Simulation summary

[transition-state theory on optB88-vdW//r²SCAN+rVV10] amorphous Si3N4 with 4.3 NH2 and 4.3 NH per nm², reaction N-H* + Ru(PhEt)(Et-chd) → N-Ru(Et-chd)(PhEt·H)* (Ru(PhEt)(Et-chd) = (1-ethyl-1,4-cyclohexadiene)(ethylbenzene)ruthenium) at a full inhibitor layer of butanal (bound by butanal → C4H8O*; 0.9 per nm²), 1.16 nm² cell, gas at 10 Pa (remark: not checked against measurements; an unconfirmed saddle; its edge-sharing tetrahedra may be unusually reactive; one patch of a glass that a learned potential made; the product can fall back, so it assumes a further step that takes 1 s; the slab has a lower form; with estimated vibrations): log10 of the net rate per site in s⁻¹, ignoring competing reactions (150 °C) = -14.9, log10 of the net rate per site in s⁻¹, ignoring competing reactions (250 °C) = -15.0, log10 of the net rate per site in s⁻¹, ignoring competing reactions (350 °C) = -15.1
[transition-state theory on r²SCAN+rVV10] bare Mo(110), reaction Hf(NMe2)4 → Hf(NMe2)3* + NMe2* (Hf(NMe2)4 = tetrakis(dimethylamido)hafnium) at a full inhibitor layer of butylphosphonic acid (bound by BuPO3H2 → PC4H10O3* + ½ H2; 5.9 per nm²), less one molecule per cell,, 1.54 nm² cell, gas at 10 Pa (remark: not checked against measurements; a structure isn't fully relaxed; a surface atom is drawn up, over an unknown barrier; from a constrained structure, not a true saddle; the final products' energy is unknown; the inhibitors move aside, over an unknown barrier; the reference layer relaxed to a lower form; with estimated vibrations): log10 of the net rate per site in s⁻¹, ignoring competing reactions (150 °C) = -108.9, log10 of the net rate per site in s⁻¹, ignoring competing reactions (250 °C) = -89.3, log10 of the net rate per site in s⁻¹, ignoring competing reactions (350 °C) = -76.0